Computed values

formula & case & method & remark & height of the monolayer's topmost atom above that of the uncoated surface, excluding hydrogen atoms [Å] \\
\hline
bare (0001) surface of α-Al$_2$O$_3$ & ordered monolayer of the thiol C11H22S (R-SH → RS* + H*, R = undec-10-enyl, H* on a surface anion), grafting density 2.56 molecules/nm², 1 per simulation cell & rev-vdW-DF2 & this kind of calculation missed its lab check & 8.6 \\
adsorbate-free Cu(111) surface & ordered monolayer of the alkyne C6H10 (R-C≡CH → RCC* + ½ H2, R = butyl), grafting density 4.55 molecules/nm², 1 per simulation cell & rev-vdW-DF2 & this kind of calculation missed its lab check & 6.1 \\
adsorbate-free Mo(110) surface & ordered monolayer of the amine C18H39N (R-NH2 → RNH2*, R = octadecyl), grafting density 4.77 molecules/nm², 1 per simulation cell & rev-vdW-DF2 & this kind of calculation missed its lab check & 22.1 \\
bare Ir(111) & ordered monolayer of the thiol C12H26S (R-SH → RS* + ½ H2, R = dodecyl), 4.49 molecules per nm², 2 per cell & rev-vdW-DF2 & this kind of calculation missed its lab check & 14.1 \\
bare monoclinic ZrO2(-111) & ordered monolayer of the thiol C18H38S (R-SH → RS* + H*, R = octadecyl, H* on a surface anion), 2.25 molecules per nm², 1 per cell & rev-vdW-DF2 & this kind of calculation missed its lab check & 10.5 \\
clean (111) facet of Cu$_2$O & ordered monolayer of the phosphonic acid C18H39O3P (R-PO(OH)2 → RPO3H* + H*, R = octadecyl, H* on a surface anion), grafting density 3.23 molecules/nm², 1 per simulation cell & rev-vdW-DF2 & this kind of calculation missed its lab check; a non-stoichiometric surface may be more stable; includes a rearrangement of the surface & 16.7 \\
adsorbate-free W(110) surface & ordered monolayer of the thiol C6H5F9S (R-SH → RS* + ½ H2, R = 1H,1H,2H,2H-perfluorohexyl), grafting density 3.54 molecules/nm², 1 per simulation cell & rev-vdW-DF2 & this kind of calculation missed its lab check & 9.7 \\
α-quartz SiO2(0001) with 9.7 geminal silanols per nm² & ordered monolayer of the silanetriol C6H8O3Si (O-H* + R-Si(OH)3 → O-Si(OH)2R* + H2O, R = phenyl), 3.25 molecules per nm², 2 per cell & rev-vdW-DF2 & this kind of calculation missed its lab check; the silanes aren't cross-linked & 5.5 \\
bare Co(0001) & ordered monolayer of the carboxylic acid C3H6O2 (R-COOH → RCOO* + ½ H2, R = ethyl), 4.76 molecules per nm², 1 per cell & rev-vdW-DF2 & this kind of calculation missed its lab check & 4.5 \\
adsorbate-free Au(111) surface & ordered monolayer of the carboxylic acid C19H38O2 (R-COOH → RCOO* + ½ H2, R = octadecyl), grafting density 4.58 molecules/nm², 1 per simulation cell & rev-vdW-DF2 & this kind of calculation missed its lab check; without the herringbone reconstruction & 21.1 \\
pristine (101) face of TiO$_2$ in the anatase structure & ordered monolayer of the phosphonic acid C10H6F17O3P (R-PO(OH)2 → RPO3H* + H*, R = 1H,1H,2H,2H-perfluorodecyl, H* on a surface anion), grafting density 3.45 molecules/nm², 2 per simulation cell & rev-vdW-DF2 & this kind of calculation missed its lab check & 15.3 \\
pristine ($\bar{1}$11) facet of monoclinic-phase HfO$_2$ & ordered monolayer of the phosphonic acid C6H6F9O3P (R-PO(OH)2 → RPO3H* + H*, R = 1H,1H,2H,2H-perfluorohexyl, H* on a surface anion), grafting density 2.29 molecules/nm², 1 per simulation cell & rev-vdW-DF2 & this kind of calculation missed its lab check; protons moved, so the layer isn't quite the equation's product & 7.0 \\
clean (100) facet of TiN & ordered monolayer of the thiol C8H18S (R-SH → RS* + ½ H2, R = octyl), grafting density 3.2 molecules/nm², 2 per simulation cell & rev-vdW-DF2 & this kind of calculation missed its lab check & 8.2 \\
pristine (001) facet of monoclinic-phase WO$_3$ & ordered monolayer of the amine C10H6F17N (R-NH2 → RNH2*, R = 1H,1H,2H,2H-perfluorodecyl), grafting density 3.69 molecules/nm², 2 per simulation cell & rev-vdW-DF2 & this kind of calculation missed its lab check & 12.9 \\
H-passivated Si(111) surface with one H per top-layer Si & ordered monolayer of the alkyne C20H38 (Si-H* + R-C≡CH → Si-CH=CHR*, R = octadecyl), grafting density 3.91 molecules/nm², 2 per simulation cell & rev-vdW-DF2 & this kind of calculation missed its lab check & 18.4 \\
β-Si$_3$N$_4$(0001) with surface densities of 6.0 nm⁻² for OH and 6.0 nm⁻² for NH & ordered monolayer of the silanetriol C12H28O3Si (O-H* + R-Si(OH)3 → O-Si(OH)2R* + H2O, R = dodecyl), grafting density 2 molecules/nm², 1 per simulation cell & rev-vdW-DF2 & this kind of calculation missed its lab check; the silanes aren't cross-linked & 7.4 \\